Computed values

When ordered Mg0.75Zn0.25O (Pmm2, #25) (+3% biaxial strain in the (001) plane) is calculated with hybrid DFT (HSE06), the computed smallest direct gap is 4.330 eV.

We ran DFT (PBEsol) on MgZn4Te4S (I-4) and found that its mean electron mass is 0.11 m_e.

When W3B2 (P4/mbm, #127) is calculated with HISS, the bulk modulus is 379 GPa.

When VIr7 (Fm-3m, #225) is calculated with DFT (r2SCAN), the energy of formation is -0.25 eV/atom.

We ran SevenNet-l3i5 (machine-learned potential) on RbOsF6 (R-3m, #166) and found that its volume is 17.5 Å³/atom.

When YRu2Ge2 (I4/mmm) is calculated with DFT (r2SCAN), the computed band gap is 0.00 eV.

When Nb2MnRu (Fm-3m) is calculated with DFT (r2SCAN) (remark: doubtful), the density of states within about 0.2 eV of the Fermi level is 0.729 states/eV per atom.

We ran HISS on LaNiO4 (P-1) (+1% uniaxial strain along [001]) and found that its net moment is 0.17 μB/atom.

When Ta2W2Co (I4/mmm, #139) is calculated with DFT (PBEsol) (remark: not the ground state), the lowest optical phonon at the zone centre (negative if imaginary) is 93.34 cm⁻¹.

We ran PBEsol+D3 on InSnSb (F-43m) (on the lattice of AgSnSb) (remark: without LO-TO splitting) and found that its top optical phonon is 155 cm-1.

We ran hybrid DFT (HSE06) on Ru7Pt (P-6m2, #187) and found that its computed band gap is 0.00 eV.

When Zr3VIn2C2 (P3m1) is calculated with LDA (VWN), the density of states within about 0.2 eV of the Fermi level is 0.407 states/eV per atom.

When MnPt2 (Immm, #71) (on the lattice of VPt2) is calculated with DFT (PBEsol), the density of states within about 0.2 eV of the Fermi level is 1.181 states/eV per atom, the mean Fermi velocity is 3.394 10⁵ m/s, the spin polarisation near the Fermi level is 49.46 % and the largest spin moment on one atom is 3.302 μB.

We ran r2SCAN+SOC on GaSc3SeTe5 (Pm, #6) and found that its density of states within about 0.2 eV of the Fermi level is 0.090 states/eV per atom.

We ran r2SCAN+SOC on InGa2BAs4 (Pmm2) and found that its computed band gap is 0.30 eV.

When ScCo2Pb (Fm-3m, #225) is calculated with rMS-RPBEl, the density of states within about 0.2 eV of the Fermi level is 0.661 states/eV per atom, the mean Fermi velocity is 3.355 10⁵ m/s, the spin polarisation near the Fermi level is -19.49 % and the largest spin moment on one atom is 0.967 μB.